DFT results

r²SCAN gives Nd3SbO7 (Cmcm, no. 63) a nearest neighbours (Sb–O) of 1.98 Å and a nearest neighbours (Nd–O) of 2.30 Å. r²SCAN gives Cu2PdSiS4 (I-42m) a nearest neighbours (Si–S) of 2.13 Å, a nearest neighbours (Cu–S) of 2.29 Å and a nearest neighbours (Pd–S) of 2.40 Å. r²SCAN gives Rh2Mg3Y4 (P2/m, no. 10) a nearest neighbours (Y–Rh) of 2.70 Å and a nearest neighbours (Mg–Rh) of 2.95 Å. r2SCAN+rVV10 predicts that ReNCl4 (I4, no. 79) has a nearest neighbours (Re–N) of 1.67 Å and a nearest neighbours (Re–Cl) of 2.29 Å. r²SCAN gives Pd4YSi2 (P4_2/mnm, no. 136) a nearest neighbours (Pd–Si) of 2.45 Å and a nearest neighbours (Y–Si) of 3.03 Å. r2SCAN+U gives FeBiO4 (Cmmm, no. 65) a nearest neighbours (Fe–O) of 2.01 Å and a nearest neighbours (Bi–O) of 2.08 Å. r²SCAN gives FeAc4OS6 (Cm, no. 8) a nearest neighbours (Fe–S) of 2.20 Å, a nearest neighbours (Ac–O) of 2.45 Å and a nearest neighbours (Ac–S) of 2.95 Å. r2SCAN+rVV10 predicts that ErTbNCl3 (C2/m, no. 12) has a nearest neighbours (Er–N) of 2.20 Å, a nearest neighbours (Tb–N) of 2.29 Å, a nearest neighbours (Er–Cl) of 2.71 Å and a nearest neighbours (Tb–Cl) of 2.77 Å. r²SCAN predicts that Y3Co8Sn4 (P63mc) has a nearest neighbours (Co–Co) of 2.35 Å, a nearest neighbours (Co–Sn) of 2.49 Å and a nearest neighbours (Y–Co) of 3.01 Å. r²SCAN gives Sn4Ga4Sr (P4_2/nmc, no. 137) a nearest neighbours (Ga–Ga) of 2.61 Å, a nearest neighbours (Ga–Sn) of 2.93 Å and a nearest neighbours (Sr–Ga) of 3.41 Å. r²SCAN gives Zn4Zr3Y (R-3m, no. 166) a nearest neighbours (Zr–Zn) of 2.84 Å and a nearest neighbours (Y–Zn) of 2.94 Å. r2SCAN+rVV10 predicts that C8H8Br2CdN2S2 (P-1, no. 2) has a nearest neighbours (H–C) of 1.08 Å, a nearest neighbours (N–C) of 1.31 Å, a nearest neighbours (C–C) of 1.37 Å, a nearest neighbours (C–S) of 1.70 Å, a nearest neighbours (N–Cd) of 2.36 Å and a nearest neighbours (H–Br) of 2.69 Å. r²SCAN gives Ba2PuO6H (P1, no. 1) a nearest neighbours (O–H) of 0.97 Å, a nearest neighbours (Pu–O) of 1.90 Å and a nearest neighbours (Ba–O) of 2.61 Å. r²SCAN predicts that Zn5Ni2Sr5 (C2/m, no. 12) has a nearest neighbours (Ni–Zn) of 2.42 Å, a nearest neighbours (Zn–Zn) of 3.08 Å, a nearest neighbours (Sr–Ni) of 3.15 Å and a nearest neighbours (Sr–Zn) of 3.20 Å. r²SCAN gives Fr3RuH7 (Fmm2) a nearest neighbours (Ru–H) of 1.64 Å and a nearest neighbours (Fr–H) of 2.97 Å. r²SCAN predicts that EuYAl6B8O24 (C2, no. 5) has a nearest neighbours (B–O) of 1.36 Å, a nearest neighbours (Al–O) of 1.84 Å, a nearest neighbours (Y–O) of 2.29 Å and a nearest neighbours (Eu–O) of 2.35 Å.